DFT results

r2SCAN with HSE06 band edges gives Li vacancy in Li3SbO4 (P2/c) (site 2f at 0.5 0.89 0.25) (remark: further charges may be stable) a number of unpaired electrons (q = 0) of 1 and a number of unpaired electrons (q = -1) of 0.00. HSE06 gives the (001) surface of Ca5Ge3O11 (P-1) (ending in 2 O over Ca, half a plane of Ca and Ge, from the bulk band edges) an electron affinity of 0.97 eV. HSE06 gives a (001) slab of MgHg2CdSe4 (I-42m) (half a layer of Hg termination above 2 Se, from the bulk band edges) an electron affinity of 4.91 eV. HSE06 predicts that the (010) surface of CuTi(PO4)2 (P21/m) (ending in O over O and CuTiP2O4, from the bulk band edges) has an electron affinity of 5.20 eV. r2SCAN with HSE06 band edges gives interstitial Si (Si_i) in CaSi2O5 (P-1) (Δμ at the growth limit of lowest defect ΔHf) an E_f(q = +4, EF = E_VBM) of -7.88 eV, an E_f(q = +3, EF = E_VBM) of -4.93 eV, an E_f(q = +2, EF = E_VBM) of -1.71 eV, an E_f(q = +1, EF = E_VBM) of 2.31 eV, an E_f(q = 0, EF = E_VBM) of 6.63 eV and an E_f(q = -1, EF = E_VBM) of 11.87 eV. r2SCAN+rVV10 with HSE06 band edges gives a S dopant on a Se site (S_Se) in Na3SiSe4 (P2_1/c) (Wyckoff position 4e (0.34, 0.23, 0.44), at the chemical potential limit most favorable to the defect) (remark: further charges may be stable) an E_f(q = 0, EF = E_VBM) of 0.05 eV. r2SCAN+U gives a randomly substituted solid solution of Fe0.5Ni0.5WO4 (P2/c) a formation energy from the elements of -1.99 eV/atom. r2SCAN gives a randomly substituted solid solution of Zn0.267Pd0.733Cu (Pm-3m) (remark: The cell didn't keep the structure that is given, since its atoms lie 0.32 Å (rms) from their sites and it was strained by 10%, so its values are those of a distorted form) an average Pd–Cu bond length of 2.62 Å and an average Zn–Cu bond length of 2.61 Å. r2SCAN with HSE06 band edges gives a Dy dopant on a Cd site (Dy_Cd) in Cu2CdSnSe2S2 (C2) (remark: 4f levels left out) a trap level Et − Ev (+/0) of 0.85 eV and a trap depth Ec − Et (+/0) of 0.01 eV. HSE06 predicts that a (100) slab of Zn4OS3 (P-43m) (half a layer of Zn termination above OS, from the bulk band edges) has an ionization potential (IP) of 6.04 eV. r2SCAN predicts that S_i diffusion in ZnO (wurtzite, neutral charge state) (remark: this method missed its lab check) has an energy barrier for migration in three dimensions of 0.77 eV. r2SCAN+rVV10 predicts that BiIBr4 (C2/c) has a single-layer electron affinity of 4.57 eV, a monolayer thickness excluding van der Waals radii of 6.74 Å, a bulk interlayer spacing of 10.22 Å and a d_min (interlayer, atom to atom) of 3.77 Å. r2SCAN gives a (10-11) slab of Cu3VSeS3 (R3m) (half a layer of Cu termination above 2 S, from the bulk band edges) an ionization potential (IP) of 4.49 eV. r2SCAN gives a (10-11) slab of Ag3AuS2 (R32) (Ag termination above S) a directionally averaged tensile surface stress of 0.2 N/m. r2SCAN gives the Si–Si complex (Si_Ga–Si_Ga) in wurtzite GaN a lowest energy found at a separation of 4.5 Å relative to the nearest-neighbor pair (charge state +2) of -0.30 eV. r2SCAN predicts that a (10-11) slab of CePtAl4Ge2 (R-3m) (Ce termination above Al) has a work function Φ of 2.94 eV. r2SCAN with HSE06 band edges predicts that Eu on Ba's site in BaAl(BO3)F2 (P-62c) (remark: further charges may be stable) has an emission FWHM at room temperature for electron capture in charge state +1 of 0.65 eV. r2SCAN predicts that a (01-1) slab of GaV2O5 (P-1) (Ga termination above half a layer of O, O and V) has a work function Φ of 4.93 eV. HSE06 predicts that the (11-20) surface of CsNiCl3 (P63/mmc) (ending in Cl over CsNiCl, from the bulk band edges) has an electron affinity of 3.25 eV. HSE06 gives the Ba–Ca complex (Ba_Hf–Ca_Hf) in monoclinic HfO2 (P2_1/c) (remark: the host may rearrange around Ba_Hf–Ca_Hf(-2)) a metastable trap level Et − Ev (-/2-) of 1.21 eV, a metastable trap depth Ec − Et (-/2-) of 4.48 eV, a metastable trap level Et − Ev (2-/3-) of 2.37 eV and a metastable trap depth Ec − Et (2-/3-) of 3.32 eV. HSE06 predicts that the (105) surface of Cu2MgSiSe4 (I-42m) (ending in Cu over Se and Mg, from the bulk band edges) has an ionization potential (IP) of 5.66 eV. r2SCAN predicts that the (10-4) surface of Ca2B2O5 (P21/c) (ending in O over 2 O, from the bulk band edges) has an electron affinity of 0.81 eV. r2SCAN+rVV10 gives a (11-20) slab of Rb4CaBr6 (R-3c) (2 Rb termination above 2 Br) a directionally averaged tensile surface stress of 0.0 N/m. r2SCAN+rVV10 with HSE06 band edges predicts that a vacant In site (Va_In) in InAlAs2 (R3m) (Δμ at the growth limit of lowest defect ΔHf) (remark: further charges may be stable) has an E_f(q = +3, EF = E_VBM) of 2.23 eV, an E_f(q = +2, EF = E_VBM) of 2.69 eV, an E_f(q = +1, EF = E_VBM) of 2.36 eV, an E_f(q = 0, EF = E_VBM) of 3.14 eV, an E_f(q = -1, EF = E_VBM) of 3.39 eV and an E_f(q = -2, EF = E_VBM) of 3.88 eV. r2SCAN with HSE06 band edges predicts that an As dopant on a Si site (As_Si) in hexagonal WSi2 (P6_222) (Δμ at the growth limit of lowest defect ΔHf) has a ΔHf (EF = E_VBM + Eg/2) of 1.97 eV. r2SCAN+rVV10 with HSE06 band edges gives Li on In's site in zinc-blende InP (F-43m) (remark: further charges may be stable) a trap level Et − Ev (0/-) of 0.04 eV, a trap depth Ec − Et (0/-) of 1.37 eV, a trap level Et − Ev (-/2-) of 0.18 eV and a trap depth Ec − Et (-/2-) of 1.24 eV. HSE06 predicts that Sn on Ga's site next to a vacancy of As in zinc-blende GaAs (F-43m) (remark: Sn_Ga–v_As can rearrange into a lower defect; shallow levels aren't counted) has a highest stable q of 2 e. PBE0 gives the C–Mg complex (C_Si–Mg_Si) in low quartz (SiO2) (remark: the host may rearrange around C_Si–Mg_Si(+1); C_Si–Mg_Si can rearrange into a lower defect) a trap level Et − Ev (+/0) of 1.62 eV. r2SCAN with HSE06 band edges predicts that a Sn dopant on a Bi site (Sn_Bi) in Bi3(TeO6)(BO3) (P6_3) has a ZPL (h⁺ capture at q = -1) of 2.19 eV, a dFC (hole capture, initial charge state -1) of 1.08 eV, an average phonon energy for hole capture in charge state -1 of 50 meV, a HR factor S, lower limit (h⁺ capture, charge state -1) of 21.5, a classical activation energy for non-radiative capture of a hole by the defect with charge -1 of 0.29 eV and a vertical emission energy for radiative hole capture by the -1 state of 1.12 eV. r2SCAN predicts that the (10-10) surface of ScIr3B2 (P6/mmm) (ending in B over 2 Ir and, on the other side, ending in ScIr over B) has an average surface energy of 2.30 J/m^2 and a mean tensile surface stress averaged over in-plane directions of 1.7 N/m. r2SCAN with HSE06 band edges predicts that O vacancy in Bi7Ta3O18 (C2/m) (site 8j at 0.19 0.2 0.92) (remark: further charges may be stable; The perfect crystal gains by a distortion that a defect or a carrier set off in another calculation, so it is probably unstable at 0 K, and these numbers are for the undistorted form) has a trap level Et − Ev (2+/0) of 2.54 eV and a trap depth Ec − Et (2+/0) of 1.00 eV. r2SCAN+rVV10 predicts that Co2Se (Cmcm) has a shortest Co–Co bond length of 2.33 Å and a dNN(Co–Se) of 2.35 Å.